{"compound": "spinel ZnIn2O4", "space_group": "Fd-3m", "system": "partner: Ag(001)", "method": "DFT (r2SCAN)", "work of adhesion Wad on Ag(001) (r2SCAN) [J/m²]": 0.71}
{"compound": "Al2GaInN4", "space_group": "Pmn21, orthorhombic", "system": "partner: Ag(001), face: (1 0 0)", "method": "DFT (r2SCAN)", "work of adhesion Wad on Ag(001) (r2SCAN) [J/m²]": 0.96, "wetting ratio with the silver (001) surface calculated using the r²SCAN meta-GGA": 0.48}
{"compound": "Br4ClInK4", "space_group": "I4/m, tetragonal", "method": "DFT (r2SCAN)", "work of adhesion Wad on Ag(001) (r2SCAN) [J/m²]": 0.24, "specific interfacial energy in contact with silver (001) using the r2SCAN functional [J/m²]": 0.88, "wetting ratio with the silver (001) surface calculated using the r²SCAN meta-GGA": 0.12}
{"compound": "GaInO6Te", "space_group": "P321, trigonal", "system": "partner: Ag(001)", "method": "DFT (r2SCAN)", "work of adhesion Wad on Ag(001) (r2SCAN) [J/m²]": 1.27, "wetting ratio with the silver (001) surface calculated using the r²SCAN meta-GGA": 0.63, "specific interfacial energy in contact with silver (001) using the r2SCAN functional [J/m²]": 1.34}
{"compound": "MgInIO6", "space_group": "P321", "system": "partner: Ag(001)", "method": "DFT (r2SCAN)", "work of adhesion Wad on Ag(001) (r2SCAN) [J/m²]": 0.98, "wetting ratio with the silver (001) surface calculated using the r²SCAN meta-GGA": 0.49, "specific interfacial energy in contact with silver (001) using the r2SCAN functional [J/m²]": 1.49}
{"compound": "Cu2Mg11S12", "space_group": "P-3m1", "system": "partner: Ag(001)", "method": "DFT (r2SCAN)", "work of adhesion Wad on Ag(001) (r2SCAN) [J/m²]": 1.19, "wetting ratio with the silver (001) surface calculated using the r²SCAN meta-GGA": 0.60, "specific interfacial energy in contact with silver (001) using the r2SCAN functional [J/m²]": 0.51}